| formula | symmetry | theory | remark | result |
|---|---|---|---|---|
| CrFeAs2 | Pmc21 | PBEsol | - | lattice constant a 3.227 angstrom; cell length b 6.045 angstrom; length of lattice vector c 5.510 angstrom; density ρ 7.961 g/cm^3; average distance from each atom to its closest neighbor 2.347 angstrom |
| Ga6N5P | Cm | MACE-MPA-0 (machine-learned potential) | without LO-TO splitting | highest-frequency Γ mode without LO–TO splitting 553 1/cm |